Ca2MnNi3As4 (space group P-4m2) / r2SCAN / Mn magnetic moment: 3.74 μB
VMn4Ni15 (space group P4/mmm) / r2SCAN / V magnetic moment: -0.19 μB
Fe2CuAl (space group I4/mmm) / r2SCAN / Fe magnetic moment: 2.67 μB / Cu magnetic moment: 0.04 μB / Al magnetic moment: -0.10 μB
BaSrRuO4 (space group I4mm) / r2SCAN / Ru magnetic moment: 1.10 μB
Cs2Ba2PuO6 (space group C2/m) / r2SCAN+U / Pu magnetic moment: 2.19 μB
V2MoAl (space group Ama2) / r2SCAN / Mo magnetic moment: -0.09 μB
AcNb6Cl18 (space group R-3) / r2SCAN+rVV10 / Nb magnetic moment: 0.07 μB
ScCr2VO6 (space group R3) / r2SCAN+U / V magnetic moment: 1.53 μB
Lu6NpO12 (space group R-3) / r2SCAN / Np magnetic moment: 1.02 μB
VMnSb (space group F-43m) / r2SCAN / V magnetic moment: -2.19 μB / Mn magnetic moment: 3.28 μB
Rb3K3CrBr8 (space group C2/m) / r2SCAN+U+rVV10 / Cr magnetic moment: 3.62 μB
PdAlIrO6 (space group P-31c) / r2SCAN / Ir magnetic moment: 0.71 μB / O magnetic moment: 0.15 μB
Li2CaPaS4 (space group I-4m2) / r2SCAN / Pa magnetic moment: 0.88 μB
NiPd2Pt5 (space group I4/mmm) / r2SCAN / Ni magnetic moment: 1.21 μB / Pd magnetic moment: 0.14 μB
Cs3NpF6 (space group C2/m) / r2SCAN+U / Np magnetic moment: 3.44 μB
InNpCl5 (space group C2/c) / r2SCAN+U / Np magnetic moment: 2.87 μB
NbFe4Ru (space group F-43m) / r2SCAN / Nb magnetic moment: -0.56 μB / Fe magnetic moment: 2.73 μB / Ru magnetic moment: 1.41 μB
MnNi6Pt12 (space group R-3) / r2SCAN / Mn magnetic moment: 3.95 μB / Ni magnetic moment: 1.03 μB
K3Na3VCl8 (space group R-3m) / r2SCAN+U+rVV10 / V magnetic moment: 2.54 μB
PaCm4O10 (space group I4/mmm) / r2SCAN / Pa magnetic moment: 0.04 μB
Ce3BiO4 (space group P4/mmm) / r2SCAN+U / Bi magnetic moment: -0.03 μB / O magnetic moment: -0.03 μB
Fe8Ge2B3 (space group Pmmn) / r2SCAN / Ge magnetic moment: -0.08 μB
Na2PuBr5 (space group Cmcm) / r2SCAN+rVV10 / Pu magnetic moment: 4.78 μB
Rb2NpPuS4 (space group P2/m) / r2SCAN+rVV10 / Np magnetic moment: 3.64 μB / Pu magnetic moment: 4.78 μB